Calculated properties

cubic Ge in Fd-3m, slip by 1/2[1-10] on the (111) plane, shuffle set, free-electron concentration of 2×10²⁰ cm⁻³ / LDA on r2SCAN geometries (remark: not checked against measurements) / unstable stacking fault energy γ_usf with in-plane relaxation also allowed: 1110 mJ/m²
Ru in P63/mmc, slip by 1/3[-12-10] on (10-10), under 3% tensile strain along the plane's normal, counting the work against that constant stress / r2SCAN meta-GGA (remark: not checked against measurements) / unstable SFE with out-of-plane relaxation only: 891 mJ/m² / normalized displacement at the GSFE curve maximum, with atoms relaxed only normal to the fault plane: 0.38 / theoretical shear strength from the maximum slope of the γ-surface slip path, with relaxation only perpendicular to the slip plane: 14.13 GPa
AlP in F-43m, slip by 1/2[1-10] on (111), in the glide set / LDA on r2SCAN geometries (remark: not checked against measurements) / unstable SFE with out-of-plane relaxation only: 4246 mJ/m²
hexagonal ZnO in P63mc, slip by 1/3[1-100] on the (0001) plane, glide set, ε⊥ = +3% (tension positive), work against the corresponding fixed normal stress included / LDA on r2SCAN geometries (remark: not checked against measurements) / unstable SFE with out-of-plane relaxation only: 909 mJ/m² / γ-surface energy at the full slip vector, atoms relaxed only perpendicular to the slip plane: 43.4 mJ/m²
tetragonal CuAl2 in I4/mcm, slip by 1/2[1-11] on the (121) plane, d = 1.17 Å between the atomic planes on either side of the cut / r2SCAN meta-GGA (remark: not checked against measurements) / unstable stacking fault energy γ_usf with in-plane relaxation also allowed: 893 mJ/m² / normalized displacement at the GSFE curve maximum, with sideways relaxation also allowed: 0.29
cubic ZnTe in F-43m, slip by 1/2[1-10] on the (111) plane, slip between the widely spaced atomic planes (shuffle) / r2SCAN meta-GGA (remark: not checked against measurements) / unstable stacking fault energy γ_usf with in-plane relaxation also allowed: 688 mJ/m² / normalized displacement at the GSFE curve maximum, with sideways relaxation also allowed: 0.5
tetragonal MoSi2 in I4/mmm, slip by 1/2[1-11] on the (110) plane, interlayer gap 2.28 Å at the cut, equibiaxial compressive strain of 2% within the slip plane / LDA on r2SCAN geometries (remark: not checked against measurements) / unstable stacking fault energy γ_usf with in-plane relaxation also allowed: 2208 mJ/m²
GaAs in F-43m, slip by 1/6[11-2] on (111), in the glide set / PBEsol on r2SCAN geometries (remark: not checked against measurements) / unstable SFE with out-of-plane relaxation only: 1292 mJ/m² / γ-surface energy at the full slip vector, atoms relaxed only perpendicular to the slip plane: 48.0 mJ/m²
SiC in F-43m, slip by 1/6[11-2] on (111), in the glide set, with 10×10²⁰ free holes per cm³ / HSE06 on r2SCAN geometries (remark: not checked against measurements) / unstable SFE with out-of-plane relaxation only: 2509 mJ/m² / γ-surface energy at the full slip vector, atoms relaxed only perpendicular to the slip plane: -3.1 mJ/m²
cubic AlAs in F-43m, slip by 1/2[1-10] on the (111) plane, shuffle-set slip, 10×10²⁰ valence-band holes per cubic centimeter / LDA on r2SCAN geometries (remark: not checked against measurements) / unstable SFE with out-of-plane relaxation only: 982 mJ/m²
Cu in Fm-3m, slip by 1/2[1-10] on (111) / r2SCAN meta-GGA (remark: not checked against measurements) / unstable stacking fault energy γ_usf with in-plane relaxation also allowed: 187 mJ/m² / normalized displacement at the GSFE curve maximum, with sideways relaxation also allowed: 0.74
hexagonal ZrB2 in P6/mmm, slip by 1/3[11-2-3] on the (01-11) plane, d = 1.45 Å between the atomic planes on either side of the cut / r2SCAN meta-GGA (remark: not checked against measurements) / unstable SFE with out-of-plane relaxation only: 4387 mJ/m² / normalized displacement at the GSFE curve maximum, with atoms relaxed only normal to the fault plane: 0.5 / theoretical shear strength from the maximum slope of the γ-surface slip path, with relaxation only perpendicular to the slip plane: 43.06 GPa
NiAl in Pm-3m, slip by [001] on (110), under 2% tensile biaxial strain in the plane / LDA on r2SCAN geometries (remark: not checked against measurements) / unstable stacking fault energy γ_usf with in-plane relaxation also allowed: 760 mJ/m²
RuGa in Pm-3m, slip by 1/2[11-1] on (112) / PBEsol on r2SCAN geometries (remark: not checked against measurements) / unstable SFE with out-of-plane relaxation only: 902 mJ/m² / γ-surface energy at the full slip vector, atoms relaxed only perpendicular to the slip plane: 902 mJ/m²
cubic IrAl in Pm-3m, slip along [001] on the (110) plane, compressed by 3% perpendicular to the plane, with the work term for that constant stress included / RPBE on r2SCAN geometries (remark: not checked against measurements) / unstable SFE with out-of-plane relaxation only: 2200 mJ/m²
InAs in P63mc, slip by 1/3[-1-123] on (11-22), between atomic planes 1.38 Å apart / r2SCAN meta-GGA (remark: not checked against measurements) / unstable SFE with out-of-plane relaxation only: 1407 mJ/m² / normalized displacement at the GSFE curve maximum, with atoms relaxed only normal to the fault plane: 0.75 / theoretical shear strength from the maximum slope of the γ-surface slip path, with relaxation only perpendicular to the slip plane: 11.95 GPa
tetragonal TiAl in P4/mmm, slip by 1/2[1-10] on the (111) plane, compressed by 3% perpendicular to the plane, with the work term for that constant stress included / r2SCAN meta-GGA (remark: not checked against measurements; a lower, probably false magnetic state was set aside) / unstable SFE with out-of-plane relaxation only: 1203 mJ/m² / normalized displacement at the GSFE curve maximum, with atoms relaxed only normal to the fault plane: 0.5
cubic V in Im-3m, slip along [001] on the (110) plane / r2SCAN meta-GGA (remark: not checked against measurements) / unstable SFE with out-of-plane relaxation only: 1335 mJ/m² / normalized displacement at the GSFE curve maximum, with atoms relaxed only normal to the fault plane: 0.5 / theoretical shear strength from the maximum slope of the γ-surface slip path, with relaxation only perpendicular to the slip plane: 14.90 GPa
hexagonal Sc in P63/mmc, slip by 1/3[1-100] on the (0001) plane / PBEsol on r2SCAN geometries (remark: not checked against measurements) / unstable SFE with out-of-plane relaxation only: 238 mJ/m² / γ-surface energy at the full slip vector, atoms relaxed only perpendicular to the slip plane: 168 mJ/m²
tetragonal CuAu in P4/mmm, slip by 1/6[11-2] on the (111) plane / PBEsol on r2SCAN geometries (remark: not checked against measurements; the energy rises all the way to the end) / unstable SFE with out-of-plane relaxation only: 222 mJ/m²
hexagonal CdS in P63mc, slip by 1/3[2-1-10] on the (0001) plane, slip between the widely spaced atomic planes (shuffle) / r2SCAN meta-GGA (remark: not checked against measurements) / unstable SFE with out-of-plane relaxation only: 560 mJ/m² / normalized displacement at the GSFE curve maximum, with atoms relaxed only normal to the fault plane: 0.5 / theoretical shear strength from the maximum slope of the γ-surface slip path, with relaxation only perpendicular to the slip plane: 4.55 GPa
tetragonal WSi2 in I4/mmm, slip by 1/2[1-11] on the (110) plane, interlayer gap 2.29 Å at the cut, equibiaxial compressive strain of 2% within the slip plane / LDA on r2SCAN geometries (remark: not checked against measurements) / unstable SFE with out-of-plane relaxation only: 2548 mJ/m²
cubic AlSb in F-43m, slip by 1/6[11-2] on the (111) plane, glide-set plane, p-type with a carrier density of 2×10²⁰ cm^-3 / HSE06 on r2SCAN geometries (remark: not checked against measurements) / unstable SFE with out-of-plane relaxation only: 1052 mJ/m² / γ-surface energy at the full slip vector, atoms relaxed only perpendicular to the slip plane: 24.7 mJ/m²
orthorhombic TiSi2 in Cmcm, slip along [001] on the (010) plane, interlayer distance across the slip plane: 1.58 Å, short axis a, intermediate axis c, long axis b / LDA on r2SCAN geometries (remark: not checked against measurements) / unstable SFE with out-of-plane relaxation only: 2583 mJ/m²
GaP in F-43m, slip by 1/2[1-10] on (110) / r2SCAN meta-GGA (remark: not checked against measurements) / unstable SFE with out-of-plane relaxation only: 1926 mJ/m² / normalized displacement at the GSFE curve maximum, with atoms relaxed only normal to the fault plane: 0.5 / theoretical shear strength from the maximum slope of the γ-surface slip path, with relaxation only perpendicular to the slip plane: 16.72 GPa
hexagonal Zr in P63/mmc, slip by 1/3[1-100] on the (0001) plane, compressed by 3% perpendicular to the plane, with the work term for that constant stress included / LDA on r2SCAN geometries (remark: not checked against measurements) / unstable SFE with out-of-plane relaxation only: 202 mJ/m² / γ-surface energy at the full slip vector, atoms relaxed only perpendicular to the slip plane: 162 mJ/m²
AuSn in P63/mmc, slip by 1/3[11-20] on (0001), between atomic planes 1.40 Å apart / PBEsol on r2SCAN geometries (remark: not checked against measurements) / unstable SFE with out-of-plane relaxation only: 725 mJ/m²
cubic RhSi in P213, slip along [100] on the (001) plane, d = 1.43 Å between the atomic planes on either side of the cut / LDA on r2SCAN geometries (remark: not checked against measurements) / unstable stacking fault energy γ_usf with in-plane relaxation also allowed: 1569 mJ/m²
cubic InSb in F-43m, slip by 1/6[11-2] on the (111) plane, glide-set plane neighbouring an intrinsic fault, as for twin growth / PBEsol on r2SCAN geometries (remark: not checked against measurements) / unstable stacking-fault energy with the perfect crystal as zero, atoms relaxed only normal to the slip plane: 903 mJ/m² / generalised planar fault energy at full slip, measured from the fault-free crystal, with relaxation restricted to the normal direction: 36.5 mJ/m²
hexagonal Re in P63/mmc, slip by 1/3[1-100] on the (0001) plane, compressed by 3% perpendicular to the plane, with the work term for that constant stress included / LDA on r2SCAN geometries (remark: not checked against measurements) / unstable SFE with out-of-plane relaxation only: 861 mJ/m² / γ-surface energy at the full slip vector, atoms relaxed only perpendicular to the slip plane: 258 mJ/m²
cubic CoAl in Pm-3m, slip by 1/2[1-11] on the (110) plane / RPBE on r2SCAN geometries (remark: not checked against measurements) / unstable stacking fault energy γ_usf with in-plane relaxation also allowed: 1139 mJ/m²
Si in Fd-3m, slip by 1/2[1-10] on (111), in the shuffle set, under 3% tensile strain along the plane's normal, counting the work against that constant stress / HSE06 on r2SCAN geometries (remark: not checked against measurements) / unstable stacking fault energy γ_usf with in-plane relaxation also allowed: 1893 mJ/m²